DFT results

DFT (PBEsol) gives cubic Rh₂Zr (Fd-3m) a V/N of 16.1 Å³ per atom.
r²SCAN+D3(BJ) predicts that rhombohedral TaBS (R-3m) has a theoretical density of 8.938 g/cm³, an average nearest-neighbor distance of 2.236 Å, an a-axis lattice constant of 3.190 Å, a unit cell dimension c of 28.32 Å and a S-site bond length averaged over the 3 nearest neighbours of 2.455 Å.